Calculated properties

According to r2SCAN ΔSCF, an O atom (neighbours Ga at 1.85 Å (which has 4 O), Ga at 1.88 Å (5 O), Zn at 1.94 Å (4 O)) in amorphous InGaZnO₄ cooled from the melt at 3 K/ps (sample 1, generated by quenching, no defect introduced) (remark: not checked against measurements; a learned potential made the glass) has an O 1s XPS binding energy shift vs. the mean over O atoms in the defect-free film of 0.53 eV.